DFT results

crystal & case & theory & remark & quadrupole coupling C_Q of ⁶⁷Zn [MHz] & field-gradient asymmetry η \\
\hline
amorphous indium zinc oxide with an atomic In:Zn ratio of 1:2 & Zn atom (neighbours O at 1.94, 1.95 and 1.97 Å; H at 1.69 Å; nearest metal Zn at 2.88 Å; 1.69 Å from the defect) at an O vacancy holding one H (charge +1; as H on metal; the missing O was bonded to 2 In and 2 Zn; nearest metals Zn at 2.0 Å, In at 2.1 Å, Zn at 2.1 Å, In at 2.5 Å and Zn at 2.9 Å) & r2SCAN meta-GGA & such values missed their lab check; a learned potential made the glass & -13.4 & 0.15 \\